First-principles data

kotoite-type Cd3B2O6 by r2SCAN → formation energy per atom -1.92 eV per atom
LiSiBO4 (No. 20) by DD-r2SCANH → energy by which the lowest direct gap exceeds the band gap with the DD-r2SCANH functional 0.17 eV